Simulation summary

ZnMnO$_2$ (Pna2$_1$, no. 33) was studied in r2SCAN+U, where its quadrupole coupling size (Mn) equals 4.25 MHz and its highest NQR line (Mn) equals 1.15 MHz.
Within DFT-r2SCAN, HgPdP2O7 (C2/c) is found to have a mean Bader charge (Hg) of 1.25 e, a mean Bader charge (Pd) of 1.04 e, a mean Bader charge (P) of 3.86 e and a mean Bader charge (O) of -1.43 e.